{"formula": "trigonal Ca2MgS3", "sg": "#164", "xc": "r²SCAN", "lowest ω_opt(Γ) (< 0 if imaginary) [cm^-1]": 128.1, "orientationally averaged electronic relative permittivity εr,∞": 4.748, "directionally averaged long-wavelength refractive index": 2.179, "ne − no": 0.005}
{"formula": "tetragonal YAu2Ge2", "sg": "#139", "case": "at p = 3 GPa", "xc": "PET-OMat-S (machine-learned potential)", "remark": "without LO-TO splitting", "highest-frequency Γ mode without LO–TO splitting [cm^-1]": 289}
{"formula": "rhombohedral CsIrSe2", "sg": "#160", "xc": "HSE", "calculated lowest direct bandgap [eV]": 2.181}
{"formula": "Sr3CaRh4Sn4", "sg": "I4mm", "xc": "MS0", "remark": "doubtful: it includes the strain energy of another functional's geometry", "formation energy per atom [eV atom⁻¹]": -0.7}